{"compound": "HfZrO4", "space_group": "I41md", "system": "Sb substituting for Hf, 1 in 4", "method": "HSE06", "lattice constant a [Å]": 7.198, "lattice constant c [Å]": 10.55, "mean distance from the doped site to its 4 nearest neighbours [Å]": 2.108, "change in volume per atom [%]": 2.565}
{"compound": "Ag2CuSnS4", "space_group": "I-4", "system": "neutral O interstitial, 32-atom cell", "method": "HSE12", "density of states within about 0.4 eV of the Fermi level [states/eV per atom]": 0.391}